Computed values

compound  space group  case  functional  remark  minimum stable charge q_min [e]
disilicon dinitride oxide  Cmc2₁  oxygen-site boron (B(O))  hybrid DFT (HSE06)  a further charge may be stable  -3